Calculations on GaInCu₂O₄ (P3̄m1) with a model fitted to full electron-phonon transport (PBEsol, on bands fitted to HSE06's) yield a maximum power factor S²σ with electrons as carriers of 6 μW/(cm K²).
With a model fitted to full electron-phonon transport (PBEsol, on bands fitted to HSE06's, with spin-orbit coupling), we obtain for InAl3Sb4 (P-43m) a maximum power factor S²σ with electrons as carriers of 18 μW/(cm K²).